1. KNaZnS2 (C2/c): r2SCAN+rVV10 theoretical least direct gap 2.91 eV
2. Ag1 Au1 O4 Y2 (P-6m2): HSE06 theoretical least direct gap 3.68 eV, theoretical band gap with spin-orbit coupling 3.25 eV, theoretical least direct gap with spin-orbit coupling 3.43 eV
3. Li2Mn3GaO8 (C2/m): HSE06 theoretical least direct gap 2.63 eV
4. Ag1 Bi1 Cs1 Rb1 (Ama2): HSE06 theoretical least direct gap 1.40 eV, theoretical band gap with spin-orbit coupling 1.03 eV, theoretical least direct gap with spin-orbit coupling 1.31 eV
5. Cu2 F8 Mg1 (P21/c): HSE06 theoretical least direct gap 3.47 eV, theoretical band gap with spin-orbit coupling 3.40 eV
6. P1 S1 Sc1 Se3 (P-1): HSE06 theoretical least direct gap 2.07 eV, theoretical band gap with spin-orbit coupling 1.98 eV
7. Sr2Cu(OH)6 (P21/c): HSE06 theoretical least direct gap 4.42 eV
8. C14H12N2O3 (P-1): HSE06 theoretical least direct gap 3.70 eV, theoretical band gap with spin-orbit coupling 3.70 eV
9. Ac2 F1 N1 O1 (P3m1): HSE06 theoretical least direct gap 3.44 eV, theoretical band gap with spin-orbit coupling 2.67 eV, theoretical least direct gap with spin-orbit coupling 3.42 eV
10. NaAcCr2O8 (I-4m2): r2SCAN theoretical least direct gap 2.74 eV, theoretical band gap with spin-orbit coupling 2.74 eV
11. C15H15Cl5Cu5N3S3 (Cm): HSE06 theoretical least direct gap 2.70 eV, theoretical band gap with spin-orbit coupling 2.57 eV
12. Ag1 Br1 Cl2 Li2 (Cmc21): HSE06 theoretical least direct gap 4.63 eV, theoretical band gap with spin-orbit coupling 4.38 eV
13. Nb1 O4 Zr1 (C2/m): HSE06 theoretical least direct gap 1.36 eV, theoretical band gap with spin-orbit coupling 1.11 eV
14. HgZnS2 (Cm): HSE06 theoretical least direct gap 1.52 eV, theoretical band gap with spin-orbit coupling 1.52 eV, theoretical least direct gap with spin-orbit coupling 1.52 eV
15. BaCa3Te4 (P63/mmc): HSE06 theoretical least direct gap 3.07 eV, theoretical band gap with spin-orbit coupling 1.88 eV, theoretical least direct gap with spin-orbit coupling 2.85 eV
16. Rb2CeTe3 (C2/m): HSE06 theoretical least direct gap 1.47 eV, theoretical band gap with spin-orbit coupling 1.17 eV, theoretical least direct gap with spin-orbit coupling 1.17 eV
17. Li2Mg2Si4O11 (P-1): HSE06 theoretical least direct gap 7.00 eV, theoretical band gap with spin-orbit coupling 6.96 eV
18. Be2 Mg1 P2 (P-3m1): HSE06 theoretical least direct gap 3.51 eV, theoretical band gap with spin-orbit coupling 1.27 eV
19. As1 I1 Zn2 (I-42d): HSE06 theoretical least direct gap 2.30 eV, theoretical band gap with spin-orbit coupling 2.10 eV, theoretical least direct gap with spin-orbit coupling 2.10 eV
20. Ca2TaWO6 (P21/c): HSE06 theoretical least direct gap 2.00 eV
21. TlNpBr4 (C2/c): HSE06 theoretical least direct gap 2.95 eV
22. Nb1 Np1 O6 Rb2 (Fm-3m): HSE06 theoretical least direct gap 2.53 eV
23. B2 Li1 Nd1 O6 Rb2 (Pbcm): HSE06 (remark: 4f levels left out) theoretical least direct gap 6.05 eV
24. K2YbMgAs2 (P-4m2): HSE06 theoretical least direct gap 1.36 eV, theoretical band gap with spin-orbit coupling 0.81 eV, theoretical least direct gap with spin-orbit coupling 0.87 eV
25. O2 Rb1 Tm1 (R-3m): HSE06 (remark: 4f levels left out) theoretical least direct gap 5.37 eV
26. ordered In0.5Al0.5F3 (C2/m): HSE06 theoretical least direct gap 7.41 eV, theoretical band gap with spin-orbit coupling 7.32 eV
27. ScVN2 (P63/mmc): HSE06 theoretical least direct gap 0.58 eV, theoretical band gap with spin-orbit coupling 0.55 eV, theoretical least direct gap with spin-orbit coupling 0.55 eV
28. O6 Sr1 V2 (Pnma): HSE06 theoretical least direct gap 4.35 eV, theoretical band gap with spin-orbit coupling 4.32 eV
29. C12H12N2S2 (P21): HSE06 theoretical least direct gap 3.80 eV, theoretical band gap with spin-orbit coupling 3.72 eV
30. BaNpO4(OH)·H2O (P-1): HSE06 theoretical least direct gap 3.58 eV, theoretical band gap with spin-orbit coupling 3.17 eV, theoretical least direct gap with spin-orbit coupling 3.17 eV
31. Ga2 Mg1 Te4 (I-42m): HSE06 theoretical least direct gap 1.37 eV, theoretical band gap with spin-orbit coupling 1.08 eV, theoretical least direct gap with spin-orbit coupling 1.08 eV
32. Br6 Li2 Mn1 (P-31m): HSE06 theoretical least direct gap 1.36 eV